DFT results

Compound  Space group  System  Functional  V/N [Å3/atom]
La2Ni3Ga  #187  -  DFT-r2SCAN  20.2
Ti2AgPdGa2  P-6m2  at 12 GPa  DFT-HSE06  14.6
Sr2HgO3  #166  -  MACE-MPA-0 (machine-learned potential)  19.7
PtPdNi2Si2  P4mm  -  rev-vdW-DF2  12.8